Calculated properties

[PBEsol ΔSCF on r²SCAN+rVV10 geometries] clean amorphous InGaZnO4 surface, Ga atom (in C4H10Ga; bonded to 2 C, and to 2 O of the surface) of reacted GaEt3 (split into C4H10Ga (on O) and C2H5 (on Ga)), surface coverage 0.86 nm⁻² (remark: its lab check passed, but had no case like this; one small patch, and a learned potential made the glass; its calibration, in a metal, may not carry over; other products may be lower): Ga 2p3/2 core ionization energy (relative to the vacuum level of the surface with no adsorbate, calibrated using one experimental peak) = 1122.03 eV